Simulation summary

Q: What does DFT-LDA give for a (10-10)-oriented film of As2 Ba3 Bi1 Na3 (about 7 Å thick (on the ordered crystal's own axes))?
A: The electron affinity (EA) is 2.4 eV.

Q: What does r2SCAN+SOC give for the (010) surface of Hf5Ga (space group Cmmm) (19.6 Å film)?
A: The work function φ is 4.1 eV.

Task: estimate the DFT (PBEsol) result for the (010) surface of MgRuIn2 (space group Cmcm) (10.5 Å film).
Answer: surface energy σ 0.8 J m⁻²

Q: What does SCAN+rVV10 give for a (110) slab of I2 Pd1 Se1 (space group P-1) (10.7 Å film)?
A: The IP is 5.9 eV.

Task: estimate the HISS result for Cd1 Cu2 S1 Se3 Sn1 (space group Cm) (remark: doubtful).
Answer: computed largest energy gap near the Fermi level 1.155 eV

Task: estimate the MN15-L result for the point defect Co_Cu in Cu2 O3 Sr1 (space group Cmmm) (25% Co).
Answer: density of states N(E) averaged over approximately EF ± 0.4 eV 0.320 states/eV per atom, degree of spin polarisation around EF -28.68 %, net magnetic moment of the simulation cell (spin only) 2.397 μB and highest spin magnetic moment among all atomic sites 2.716 μB

Q: What does HISS give for a (100) slab of Al1 Fe1 La2 O6 (space group I4/m) (10.8 Å film) (remark: not the ground state)?
A: The computed energy gap is 4.3 eV.

Q: What does r2SCAN+rVV10 give for the point defect Bi_Ge in B2 Ca1 Ge1 O6 (space group R-3) (1 in 4)?
A: The net magnetic moment of the simulation cell (spin only) is 1 μB and the highest spin magnetic moment among all atomic sites is 0.173 μB.

Q: What does DFT-LDA give for the point defect Ca_Rb in Cl1 I1 Rb1 (space group P-1) (1 in 10) (remark: doubtful: it includes the strain energy of another functional's geometry)?
A: The ΔE_sub is -1.3 eV.

Task: estimate the HSE06 hybrid DFT result for the point defect As_Si (next to 4 Sn) in Ge1 Si4 Sn5 (space group Cm) (1 in 12).
Answer: computed largest energy gap near the Fermi level 0.543 eV and computed gap between the highest occupied and lowest unoccupied levels 0.000 eV

In the lab, undoped Ag2CO3 (monoclinic, P21/m) shows a band gap of 2.5 eV.
Q: What does DD-RSH-CAM give for In substituting for Ag in Ag2CO3 (space group P21/m) (1 in 12)?
A: The computed largest energy gap near the Fermi level is 2.931 eV and the computed gap between the highest occupied and lowest unoccupied levels is 2.931 eV.

Q: What does PET-OMat-S (machine-learned potential) give for Al1 La5 Mg4 (space group P4/mmm)?
A: The formation energy per atom is -0.2 eV/atom.

Q: What does DFT (PBEsol) give for S7 Sc5 (space group C2/m)?
A: The density of states N(E) averaged over approximately EF ± 0.4 eV is 0.243 states/eV per atom.

Q: What does HSE06 hybrid DFT give for Co2Pd5AuNi6 (space group C2)?
A: The net spin moment is 0.8 μB per atom.

Task: estimate the r2SCAN meta-GGA result for a (11-20) slab of As1 C2 Hf4 Se1 (space group P-6m2) (8.5 Å film).
Answer: surface energy σ 2.2 J m⁻²

Q: What does HSE06 hybrid DFT give for F4 O1 V2 (space group P-1) (remark: doubtful)?
A: The highest spin magnetic moment among all atomic sites is 1.595 μB.

Q: What does r2SCAN meta-GGA give for Zn3CdAs4O14 (space group P1)?
A: The avg. distance from Cd to its 5 NNs is 2.278 Å.

Q: What does PET-MAD-S 1.6 (machine-learned potential) give for Ir1 Mo1 Ta1 Ti1 (space group F-43m) (remark: without LO-TO splitting)?
A: The ω_max(Γ) is 238 cm-1.

Task: estimate the HSE06 hybrid DFT result for the point defect Pt_Si in FeB-type TiSi (1 in 16).
Answer: ΔE_sub 0.4 eV

Q: What does PET-OMat-S (machine-learned potential) give for Nb3 Pt8 Ta1 (space group Immm)?
A: The K0 is 230 GPa.

Task: estimate the WC result for a (100) slab of orthorhombic RuB2 (4.3 Å film) (remark: doubtful: it includes the strain energy of another functional's geometry).
Answer: surface energy σ 3.0 J m⁻²

Task: estimate the BEEF-vdW result for N substituting for Se (6-fold site) in Ti3Se4 (space group P63/m) (1 in 16) (remark: doubtful: it includes the strain energy of another functional's geometry).
Answer: ΔE_sub 0.7 eV

Q: What does HSE06 hybrid DFT give for a (100) slab of Ag4 Cu3 (space group I4mm) (5.6 Å film) (remark: doubtful: it includes the strain energy of another functional's geometry)?
A: The surface energy σ is 1.0 J m⁻².

Task: estimate the r2SCAN meta-GGA result for a (010) slab of Li3 O4 Ta1 (space group C2/m) (6.1 Å film).
Answer: electron affinity (EA) 2.2 eV

Q: What does SOGGA give for Sb substituting for Ge (site 1 of 2) in YGe2NbO8 (space group I-4m2) (1 in 6) (remark: doubtful)?
A: The net magnetic moment of the simulation cell (spin only) is 0.108 μB and the highest spin magnetic moment among all atomic sites is 0.022 μB.

Q: What does HSE06 hybrid DFT give for Ga substituting for Sn (8-fold site) in Hf5Sn4 (space group P63/mcm) (1 in 16) (remark: doubtful: it includes the strain energy of another functional's geometry)?
A: The ΔE_sub is -0.8 eV.

Q: What does r2SCAN+D3(BJ) give for a (100) slab of Au1 P1 Sr1 (space group I41md) (4.3 Å film)?
A: The IP is 2.0 eV.

Q: What does HSE06 hybrid DFT give for the point defect Zn_Ga in Ga1 Sb1 Zr4 (space group P4/mcc) (1 in 4)?
A: The density of states N(E) averaged over approximately EF ± 0.4 eV is 0.560 states/eV per atom.

Task: estimate the DFT-LDA result for As3 P2 Sb1 Sc3 Y3 (space group Cm).
Answer: density of states N(E) averaged over approximately EF ± 0.4 eV 0.157 states/eV per atom

Q: What does MACE-MPA-0 (machine-learned potential) give for Ga1 O4 Ta1 (space group I41md)?
A: The atomic volume is 11 Å³ per atom.

Q: What does DFT-LDA give for a (100)-oriented film of Ga1 Ir2 Ta1 (about 8 Å thick ({110} on the underlying tetragonal axes))?
A: The work function φ is 4.8 eV.

Q: What does DFT (PBEsol) give for a (10-10) slab of Ca3 Ga1 In2 Mg3 (space group P-62m) (20.6 Å film)?
A: The computed energy gap is 0.0 eV.